| Compound | System | Theory | Remark | Result |
|---|---|---|---|---|
| hydrogen-terminated Si(001)-2×1 surface | reaction Ga(CH3)3(g) + H* → Ga(CH3)2* + CH4(g) (exchange with a surface group; the two bonds swap partners) at a surface Si atom, lateral cell size 2.36 nm² | transition-state theory on rev-vdW-DF2//r²SCAN+rVV10 | not checked against measurements | base-10 logarithm of the forward reaction rate (s⁻¹ per vacant site) for the gaseous reactant at 1 Torr and 400 °C -3.7; base-10 logarithm of the forward reaction rate (s⁻¹ per vacant site) for the gaseous reactant at 1 Torr and 600 °C -2.6; base-10 logarithm of the forward reaction rate (s⁻¹ per vacant site) for the gaseous reactant at 1 Torr and 800 °C -1.8; base-10 logarithm of the forward reaction rate (s⁻¹ per vacant site) for the gaseous reactant at 1 Torr and 1000 °C -1.3; log10(k/s⁻¹) from the adsorbed state at 400 °C 4.5; log10(k/s⁻¹) from the adsorbed state at 600 °C 6.2 |
| a-SiO2 with 4.1 OH/nm² | reaction O-SiPh(OMe)2* + H2O → O-SiPh(OH)(OMe)* + MeOH (co-reactant's ligand exchange; following O-H* + SiPh(OMe)3 → O-SiPh(OMe)2* + MeOH; the grafted Si is bonded to one O of the surface), lateral cell area of 1.45 nm² | transition-state theory on RPBE//r²SCAN+rVV10 | r2SCAN+rVV10 missed its lab check on barriers; a higher saddle may lie on the way; one patch of a glass that a learned potential made | log₁₀ of the rate of crossing the barrier from the gas, per free site, in s⁻¹, at p = 1 Torr and T = 100 °C -19.4; log₁₀ of the rate of crossing the barrier from the gas, per free site, in s⁻¹, at p = 1 Torr and T = 200 °C -15.1; log₁₀ of the rate of crossing the barrier from the gas, per free site, in s⁻¹, at p = 1 Torr and T = 300 °C -12.4; log₁₀ of the rate of crossing the barrier from the gas, per free site, in s⁻¹, at p = 1 Torr and T = 400 °C -10.4 |